{"formula": "fluorine-doped α-Ga2O3 (R-3c), 2.08% O-site substitution, 1.3×10²¹ cm⁻³", "case": "periodically doped with neutral impurities, r2SCAN cell parameters from before doping", "xc": "DFT (r2SCAN)", "remark": "not checked against measurements", "spin–orbit coupling (SOC) contribution to the Fermi level position above the conduction band bottom for rigid-band filling of the pure host to the same electron density [eV]": 0.000}
{"formula": "Cl-substituted 2H-WSe2 (P63/mmc, 1.56% of Se replaced, N_Cl = 5.0×10²⁰ cm⁻³)", "case": "layered bulk, ordered array of neutral dopants, undoped r2SCAN+rVV10 cell", "xc": "r²SCAN on r²SCAN+rVV10 geometries", "remark": "not checked against measurements", "spin–orbit coupling (SOC) contribution to the Fermi level position above the conduction band bottom for rigid-band filling of the pure host to the same electron density [eV]": -0.003}
{"formula": "heavily phosphorus-doped ZnO (P63mc, 2.78% of the zinc replaced, 1.2×10²¹ dopant atoms/cm³)", "case": "periodic array of neutral dopants, at the undoped r2SCAN lattice, site symmetry m", "xc": "DFT (r2SCAN)", "remark": "not checked against measurements; another form is close in energy, and other methods may prefer it", "spin–orbit coupling (SOC) contribution to the Fermi level position above the conduction band bottom for rigid-band filling of the pure host to the same electron density [eV]": 0.001}
{"formula": "Te-site-doped ZnTe (F-43m) with 2.8×10²⁰ Sb atoms per cm³ (1.56% of that sublattice)", "case": "ordered array of charge-neutral dopants, undoped lattice constants from r2SCAN+rVV10", "xc": "DFT (r2SCAN)", "remark": "not checked against measurements", "Δ(E_VBM − E_F) on switching on spin-orbit coupling for the pristine host in the rigid-band approximation (RBA) at the same p-type carrier density [eV]": 0.095}
{"formula": "P-site-doped GaP (F-43m) with 3.9×10²⁰ C atoms per cm³ (1.56% of that sublattice)", "case": "periodically doped with neutral impurities, r2SCAN cell parameters from before doping", "xc": "DFT (r2SCAN)", "remark": "not checked against measurements", "Δ(E_VBM − E_F) on switching on spin-orbit coupling for the pristine host in the rigid-band approximation (RBA) at the same p-type carrier density [eV]": 0.026}